1. MgCdSe₂ (P3m1, No. 156): r2SCAN E_f -1.11 eV/atom
2. MnPt₄Cu₃ (Pmmm, No. 47): MACE-MPA-0 (machine-learned potential) E_f -0.25 eV/atom
3. Sn₂Ge₃Se₅ (Immm, No. 71): PET-MAD-S 1.6 (machine-learned potential) E_f -0.23 eV/atom
4. Mo3MnGa2C2 (P3m1): r2SCAN E_f -0.16 eV/atom